First-principles data

Q: What does r2SCAN meta-GGA give for MnFeB in Ima2?
A: The maximum on-site magnetic moment is 2.57 μ_B, the magnetization is 1.99 T, the magnitude of the spin polarisation P at the Fermi energy is 6 % and the FM stabilisation energy against the most favourable competing order is 86 meV per magnetic atom.

Task: estimate the HSE06 hybrid DFT result for Lu2MnTiO6 in P21/c.
Answer: maximum on-site magnetic moment 4.16 μ_B, magnetization 0.00 T and FM stabilisation energy against the most favourable competing order -3 meV per magnetic atom

Task: estimate the r2SCAN meta-GGA result for Ce3GaC in Pm-3m.
Answer: maximum on-site magnetic moment 0.68 μ_B, magnetization 0.23 T, magnitude of the spin polarisation P at the Fermi energy 40 % and FM stabilisation energy against the most favourable competing order 19 meV per magnetic atom

Q: What does r2SCAN meta-GGA give for ZrHg in P4/mmm (remark: the magnetic order is undecided)?
A: The maximum on-site magnetic moment is 0.50 μ_B, the magnetization is 0.00 T, the magnitude of the spin polarisation P at the Fermi energy is 0.00 % and the FM stabilisation energy against the most favourable competing order is -2.2 meV per magnetic atom.

Q: What does r2SCAN meta-GGA give for GdCoSn2 in Cmcm?
A: The maximum on-site magnetic moment is 7.12 μ_B, the magnetization is 0.00 T, the magnitude of the spin polarisation P at the Fermi energy is 0.00 % and the FM stabilisation energy against the most favourable competing order is -16 meV per magnetic atom.

Q: What does r2SCANh give for NaV3O7 in Pnma?
A: The maximum on-site magnetic moment is 0.68 μ_B, the magnetization is 0.00 T and the FM stabilisation energy against the most favourable competing order is -4 meV per magnetic atom.

Q: What does r2SCAN+U give for double perovskite Bi2NiMnO6 in P21/c?
A: The maximum on-site magnetic moment is 2.73 μ_B, the magnetization is 0.50 T and the FM stabilisation energy against the most favourable competing order is 18 meV per magnetic atom.
Measurements on Bi2NiMnO6 (C2) find a saturation moment per atom of 0.4 μB (bulk).

Q: What does r2SCAN meta-GGA give for Co10AlB3 in Fm-3m?
A: The maximum on-site magnetic moment is 1.73 μ_B, the magnetization is 1.06 T, the magnitude of the spin polarisation P at the Fermi energy is 68 % and the FM stabilisation energy against the most favourable competing order is 65 meV per magnetic atom.